Calculated properties

PbZr2O2 (space group I4/mmm)
functional: DFT-r2SCAN
λ at the reflectance dip: 660 nm
minimum reflectance of the dip: 31 %

C6H8K2O8 (space group P21/c)
functional: r2SCAN+rVV10
conduction-band effective mass: 28.00 m_e

TiCrMn2 (space group Fm-3m)
functional: DFT-r2SCAN
interband ε_2 at 3 eV: 10
interband ε_2 at 5 eV: 9.5

Eu5Pt2 (space group C2/c)
functional: DFT-r2SCAN
C46: -0.8 GPa

C2H3N5O2 (space group P21/c)
functional: r2SCAN+rVV10
energy above the convex hull: 583 meV/atom
cohesion energy: 4.30 eV atom⁻¹
mass density: 1.80 g/cm3

Ca8CuN2 (space group C2/m)
functional: DFT-r2SCAN
Bader volume averaged over Ca sites: 20.4 Å³
Bader volume averaged over Cu sites: 47.0 Å³
Bader volume averaged over N sites: 23.1 Å³

Ba2AsBr (space group R-3m)
functional: r2SCAN+rVV10
absolute value of the nuclear quadrupole coupling constant of arsenic: 24.5 MHz
highest NQR transition frequency for As: 12.2 MHz
V_zz(Br): -2.52 ×10²¹ V/m²
asymmetry parameter η of the Br EFG tensor: 0.00
absolute value of the nuclear quadrupole coupling constant of bromine: 18.8 MHz
highest NQR transition frequency for Br: 9.39 MHz

CaScNi2P2 (space group P-3m1)
functional: DFT-r2SCAN
formation energy from the elements: -1.1 eV atom⁻¹